Simulation summary

formula	system	functional	shortest bond from adsorbate N to surface Cu [Å]
atomic N adsorbed on Cu(100), with half a layer of Cl in fourfold hollows (c(2×2))	coverage 0.99 per nm²	rev-vdW-DF2	1.90